PBEsol gives Nb2WB2 (space group P4/mbm) an average volume per atom of 12.1 Å^3/atom.
r2SCAN predicts that YPd5Hg2 (space group I4/mmm) has an average volume per atom of 17.5 Å^3/atom.
HSE06 gives CaTi2O5 (space group P1) an average volume per atom of 11.2 Å^3/atom.
r2SCAN+rVV10 gives WCoP (space group Pnma) an average volume per atom of 11.9 Å^3/atom.
r2SCAN+rVV10 predicts that Pd8BiS (space group I4/mmm) has an average volume per atom of 16.3 Å^3/atom.
HSE06 gives NaAg2Mg2Ga3S8 (space group P2) an average volume per atom of 22.4 Å^3/atom.
r2SCAN predicts that La3CuO3Se2 (space group P4/nmm) has an average volume per atom of 19.6 Å^3/atom.
r2SCAN predicts that Pt5AgSn2 (space group P4/mmm) has an average volume per atom of 16.6 Å^3/atom.
r2SCAN predicts that SnGeTeS (space group P63mc) has an average volume per atom of 28.5 Å^3/atom.
r2SCAN+rVV10 predicts that ZnAlSbTe (space group R3m) has an average volume per atom of 28.7 Å^3/atom.
r2SCAN predicts that CsNi20N4 (space group Cmmm) has an average volume per atom of 11.6 Å^3/atom.
r2SCAN predicts that ordered Ta0.5Nb0.5Re (space group Fm-3m) has an average volume per atom of 16.2 Å^3/atom.
HSE06+D3 gives chalcopyrite BeSiAs2 (space group I-42d) an average volume per atom of 18.1 Å^3/atom.
r2SCAN predicts that Ti2W2AlC3 (space group R-3m) has an average volume per atom of 11.6 Å^3/atom.
r2SCAN gives HoNiSi2 (space group Cmcm) an average volume per atom of 15.9 Å^3/atom.
r2SCAN+U+rVV10 predicts that CuZr2O5 (space group P21/c) has an average volume per atom of 11.4 Å^3/atom.